We ran DFT-HSE06 on the (110) surface of HgPb2Br4 [C2/m] (4.2 Å film) and found that its calculated band gap is 3.12 eV.

We ran DFT-r2SCAN on Fe5Ge3 [Im-3m] and found that its calculated band gap is 0.00 eV.